{"formula": "monoclinic C8H11N9O5", "sg": "P21/m", "xc": "r2SCAN+rVV10 shifted to the HSE06 gap", "refractive index along the b axis at 589 nm": 1.47, "refractive index at 589 nm in a direction 3° from the a axis": 1.99, "refractive index approximately perpendicular to (001) at a wavelength of 589 nm": 2.13}
{"formula": "rhombohedral Sc4Sr3O9", "sg": "R3", "xc": "r2SCAN shifted to the HSE06 gap", "refractive index perpendicular to the c axis at 589 nm": 1.97, "refractive index n_c at 589 nm": 2.01}
{"formula": "monoclinic ZrRb3Se3", "sg": "C2/m", "xc": "r2SCAN+rVV10 shifted to the HSE06 gap", "refractive index at 589 nm in a direction 12° from the a axis": 2.07, "refractive index along the b axis at 589 nm": 2.13, "index of refraction at 589 nm for light polarized 26° from the c-axis": 2.49}
{"formula": "orthorhombic VLiNa4Cl8", "sg": "Cmmm", "xc": "r2SCAN+U shifted to the HSE06 gap", "refractive index at 589 nm for light polarized along a": 1.67, "refractive index along the b axis at 589 nm": 1.62, "refractive index n_c at 589 nm": 1.69}
{"formula": "monoclinic Ag2BaSiSeS3", "sg": "Cm", "xc": "r2SCAN shifted to the HSE06 gap", "refractive index at 589 nm in a direction 5° from the a axis": 2.41, "refractive index along the b axis at 589 nm": 2.59, "refractive index approximately perpendicular to (001) at a wavelength of 589 nm": 2.60}
{"formula": "rhombohedral CeTlLi2Br6", "sg": "R3", "xc": "r2SCAN+U shifted to the HSE06 gap", "refractive index perpendicular to the c axis at 589 nm": 1.83, "refractive index n_c at 589 nm": 1.81}
{"formula": "orthorhombic MnCs2P2O7", "sg": "Pnma", "xc": "r2SCAN+U shifted to the HSE06 gap", "refractive index at 589 nm for light polarized along a": 1.59, "refractive index along the b axis at 589 nm": 1.60, "refractive index n_c at 589 nm": 1.61}
{"formula": "monoclinic UCeNa2Se4", "sg": "P2/m", "xc": "r2SCAN+rVV10 shifted to the HSE06 gap", "refractive index at 589 nm in a direction 3° from the a axis": 2.04, "refractive index n at 3° from [010] (λ = 589 nm)": 2.23, "n(589 nm, E ⊥ ab)": 2.35}